First-principles data

[HSE06] As4MgSi2Zn [Pc]: mean Si-site bond distance (CN = 4) = 2.362 Å
[r²SCAN] CdK2S4Si [C2]: mean Si-site bond distance (CN = 4) = 2.136 Å
[PBEsol] Ag2PbS2Se2Si [C2]: mean Si-site bond distance (CN = 4) = 2.215 Å
[PBEsol] Ba2InSi3 [Cm]: mean Si-site bond distance (CN = 4) = 2.728 Å
[r²SCAN] Li4N6SiSnSr3 [Cm]: mean Si-site bond distance (CN = 4) = 1.793 Å
[r2SCAN+D3(BJ)] As6SiSn5 [Cm]: mean Si-site bond distance (CN = 4) = 2.484 Å